Crystal  Space group  Functional  Remark  RPA stabilization energy of the lowest antiferro- or ferrimagnetic order over FM [meV per magnetic atom]
Pt₃CoO₆  Cmmm  derived from the RPA on the spins' coupling (on r²SCAN+U's orbitals)  too small to rank the orders  2
MnY₂S₄  Cmc2₁  derived from the RPA on the spins' coupling (on r²SCAN+U's orbitals)  too small to rank the orders  4.7
Cu2NiSiO5  C2/m  derived from the RPA on the spins' coupling (on r²SCAN+U's orbitals)  -  2
tetragonal potassium chromium trifluoride  -  derived from the RPA on the spins' coupling (on r²SCAN+U's orbitals)  -  8
iron(II) titanate (FeTiO₃)  P1̄  derived from the RPA on the spins' coupling (on r²SCAN+U's orbitals)  too small to rank the orders  4
MnZnS₂  P3m1  derived from the RPA on the spins' coupling (on r²SCAN+U's orbitals)  -  71
K3Fe2Se4  Pnma  derived from the RPA on the spins' coupling (on r²SCAN+U's orbitals)  -  110
CoCaF₅  C2/c  derived from the RPA on the spins' coupling (on r²SCAN+U's orbitals)  -  22
KCr₃S₂O₁₄H₆  R3̄m  derived from the RPA on the spins' coupling (on r²SCAN+U's orbitals)  too small to rank the orders  5
CoMgAs₂O₇  P2₁/c  derived from the RPA on the spins' coupling (on r²SCAN+U's orbitals)  too small to rank the orders  1.1
Mn₄O₉P₂  P2₁/c  derived from the RPA on the spins' coupling (on r²SCAN+U's orbitals)  -  31
orthorhombic MoCaO₃  -  derived from the RPA on the spins' coupling (on r²SCAN+U's orbitals)  -  81
Li2VF6  P42/mnm  derived from the RPA on the spins' coupling (on r²SCAN+U's orbitals)  too small to rank the orders  0.0
lanthanum iron borate (LaFe₃(BO₃)₄)  R32  derived from the RPA on the spins' coupling (on r²SCAN+U's orbitals)  -  13
β-copper(II) hypophosphite  -  derived from the RPA on the spins' coupling (on r²SCAN+U's orbitals)  too small to rank the orders  -0.2
tephroite (manganese orthosilicate)  -  derived from the RPA on the spins' coupling (on r²SCAN+U's orbitals)  -  20
CrMnF₅  C2/c  derived from the RPA on the spins' coupling (on r²SCAN+U's orbitals)  too small to rank the orders  2
ZrMnO₃  R3̄  derived from the RPA on the spins' coupling (on r²SCAN+U's orbitals)  -  10
Mn3Al2Ge3O12  Ia-3d  derived from the RPA on the spins' coupling (on r²SCAN+U's orbitals)  too small to rank the orders  2.7
Rb3MnO3  P21/c  derived from the RPA on the spins' coupling (on r²SCAN+U's orbitals)  -  38
iron aluminate (FeAl₂O₄)  I4₁/amd  derived from the RPA on the spins' coupling (on r²SCAN+U's orbitals)  -  12
chromium uranate (CrUO₄)  Pbcn  derived from the RPA on the spins' coupling (on r²SCAN+U's orbitals)  too small to rank the orders  -2
VB₂F₈  C2/m  derived from the RPA on the spins' coupling (on r²SCAN+U's orbitals)  too small to rank the orders  0.1
MgMnTe2  P-4m2  derived from the RPA on the spins' coupling (on r²SCAN+U's orbitals)  -  25
Co₂Ac₂O₃Se₂  I4/mmm  derived from the RPA on the spins' coupling (on r²SCAN+U's orbitals)  -  43
Li4Fe3GaO8  R-3m  derived from the RPA on the spins' coupling (on r²SCAN+U's orbitals)  too small to rank the orders  1.6
CoC5H5O4NS·3H2O  P21  derived from the RPA on the spins' coupling (on r²SCAN+U's orbitals)  too small to rank the orders  -0.2
hausmannite (manganese(II,III) oxide)  -  derived from the RPA on the spins' coupling (on r²SCAN+U's orbitals)  -  58
CuC₅H₆O₄·H₂O  P2₁/c  derived from the RPA on the spins' coupling (on r²SCAN+U's orbitals)  -  12
Ruddlesden-Popper Mn₂K₃F₇  -  derived from the RPA on the spins' coupling (on r²SCAN+U's orbitals)  -  23
CaLaFeMoO6  Pc  derived from the RPA on the spins' coupling (on r²SCAN+U's orbitals)  -  127
sarcopside Fe3(PO4)2  P21/c  derived from the RPA on the spins' coupling (on r²SCAN+U's orbitals)  -  7